Calculated properties

TaSn2 (I4/mcm) by r2SCAN meta-GGA -> lattice constant a 6.944 Å, lattice constant c 5.546 Å, density 10.39 g/cm³, mean distance to the nearest neighbour 2.896 Å
barium magnesium nitride (BaMgN₁₂) (No. 22) by HSE06 hybrid DFT -> formation energy 0.10 eV/atom
Mn₂Fe₂PdPt intermetallic (No. 10) by HSE06 hybrid DFT (remark: not the ground state) -> volume 14.8 Å³/atom
Cs₂SrMnI₂Br₄ (No. 139) by r2SCAN meta-GGA -> largest spin moment on one atom 4.601 μB
Cu₂CdPbS₂Se₂ (No. 42) by PET-OMat-S (machine-learned potential) (remark: without LO-TO splitting) -> highest zone-center phonon 263 cm-1
CdHg3Se3Te (R3m) by Stillinger-Weber (force field) -> shear modulus (Hill average) 19.70 GPa, Young's modulus (Hill average) 52.17 GPa, elastic constant C11 77.88 GPa, elastic constant C12 36.11 GPa, elastic constant C13 33.79 GPa, elastic constant C33 81.27 GPa
half-Heusler TiPdGe, +0.75% equibiaxial strain in (110) by revPBE0 -> computed smallest direct gap 2.602 eV, energy relative to the unstrained cell 1.675 meV/atom, mean in-plane stress, positive in tension 1.850 GPa
SrCa₃Te₂S₂ (No. 65), -0.75% equibiaxial strain in (001) by PET-MAD-S 1.6 (machine-learned potential) -> volume 28.7 Å³/atom
AgRh₄Ti₅ intermetallic (No. 123) by DFT (PBEsol) -> density of states within about 0.2 eV of the Fermi level 1.220 states/eV per atom, shear modulus (Hill average) 52.85 GPa, Young's modulus (Hill average) 144.6 GPa, elastic constant C11 261.6 GPa, elastic constant C12 131.7 GPa, elastic constant C13 154.7 GPa
BaCF (No. 12), +1.2% equibiaxial strain in (001) by DD-RSH-CAM -> computed band gap 6.59 eV
CuCdGaTe3 (Cm) by DFT (PBEsol) -> shear modulus (Hill average) 20.68 GPa, Young's modulus (Hill average) 54.52 GPa, Poisson's ratio (Hill average) 0.318, longitudinal speed of sound in a polycrystal 3.600 km/s, transverse speed of sound in a polycrystal 1.859 km/s, elastic Debye temperature 201.5 K
WIr7 (Fm-3m) by SevenNet-0 (machine-learned potential) -> longitudinal speed of sound in a polycrystal 4.581 km/s, transverse speed of sound in a polycrystal 2.106 km/s, elastic Debye temperature 288.0 K
SrPt₂ZnGa intermetallic (No. 119) by HSE06 hybrid DFT -> density of states within about 0.2 eV of the Fermi level 0.345 states/eV per atom
NbWGe2Si2 (C2/m) by HSE06 hybrid DFT -> volume 14.7 Å³/atom
K2AgOBr (P4/mmm), on the lattice of K2NaOBr by DFT (PBEsol) -> lowest optical phonon at the zone centre (negative if imaginary) 38.22 cm⁻¹
barium zinc tin arsenide (Ba₂Zn₂SnAs) (No. 187) by r2SCAN meta-GGA -> density of states within about 0.2 eV of the Fermi level 0.728 states/eV per atom, Drude plasma energy (mean over directions) 3.073 eV, Drude plasma energy (in the basal plane) 3.683 eV, Drude plasma energy (along c) 1.095 eV, resistivity times mean free path, ρλ (mean over directions) 20.54 10⁻¹⁶ Ω m², resistivity times mean free path, ρλ (in the basal plane) 14.67 10⁻¹⁶ Ω m²
Na₂HgSnSeS₃ (No. 1) by SevenNet-0 (machine-learned potential) -> formation energy -0.66 eV/atom
LiBiSSe (No. 160) by HSE06 hybrid DFT -> computed band gap 1.83 eV
TiRu₂Sn intermetallic (No. 225), lattice fixed to that of ZrRu₂Sn by DFT-LDA -> lowest optical phonon at the zone centre (negative if imaginary) 167.8 cm⁻¹
TlInCl₂F₄ (No. 12) by DFT (PBEsol) -> shear modulus (Hill average) 16.37 GPa, Young's modulus (Hill average) 39.51 GPa, Poisson's ratio (Hill average) 0.206, longitudinal speed of sound in a polycrystal 2.894 km/s, transverse speed of sound in a polycrystal 1.760 km/s
LiScAuIn intermetallic (No. 216) by r2SCAN meta-GGA -> volume 18.0 Å³/atom
CdZnSe2 (Pmc21) by r2SCAN+SOC -> volume 25.6 Å³/atom
Y₂OSeF₂ (No. 166) by SevenNet-l3i5 (machine-learned potential) -> lowest optical phonon at the zone centre (negative if imaginary) 61.07 cm⁻¹
Ru₃Zn intermetallic (No. 187), -1% equibiaxial strain in (101̄0) by DFT (PBEsol) -> density of states within about 0.2 eV of the Fermi level 0.581 states/eV per atom, mean Fermi velocity 5.002 10⁵ m/s, energy relative to the unstrained cell 4.522 meV/atom, mean in-plane stress, positive in tension -5.650 GPa
NiCu₂ intermetallic (No. 139), lattice fixed to that of NiAu₂ by EAM (force field) (remark: without LO-TO splitting) -> highest zone-center phonon 171 cm-1
AgAl₂AsSe₂ (No. 119) by optB88-vdW (remark: without LO-TO splitting) -> highest zone-center phonon 394 cm-1
Al₅As₂Sb₃ (No. 166), -2% equibiaxial strain in (112̄0) by DFT (PBEsol) (remark: without LO-TO splitting) -> highest zone-center phonon 291 cm-1
TiTa2NbC4 (P4/mmm) by DFT (PBEsol) -> bulk modulus 321 GPa
LiMgCuSn intermetallic (No. 216) by DFT-LDA -> formation energy -0.27 eV/atom
hafnium zirconium tin carbide (Hf₃ZrSn₂C₂) (No. 156) by DFT (PBEsol) -> resistivity at 300 K 16.9 μΩ cm
HgSnZn2Te4 (C2/m) by HSE06 hybrid DFT (remark: without LO-TO splitting) -> highest zone-center phonon 145 cm-1
Al₂PAs (No. 12) by TM (remark: doubtful) -> electron effective mass 0.21 m_e